crystal, system, theory, remark, log₁₀ of the uptake-rate ratio of oxidized W to SiOCH at 250 °C, log₁₀ of the uptake-rate ratio of oxidized W to SiOCH at 350 °C
"amorphous WO3 with 4.1 OH per nm² (a model of tungsten's native oxide) versus methylated amorphous SiO2 (a model of SiOCH), with 2.8 Si-CH3 and 1.4 OH per nm²", "initial uptake of bis(ethylcyclopentadienyl)ruthenium after the inhibitor butylphosphonic acid (100 Pa; a layer with a one-molecule gap in each cell wherever it stays, which leaves SiOCH with none), at 10 Pa precursor", transition-state theory on r²SCAN+rVV10 (no better than guessing on published processes), "this method missed its lab check on sticking probabilities; first steps on ideal surfaces, not a film's selectivity; one patch of a glass that a learned potential made; the slab may have a lower form; this approach missed its lab check on selectivity; uptake on SiOCH may be too high; uptake on oxidised W is rough", 13.8, 11.3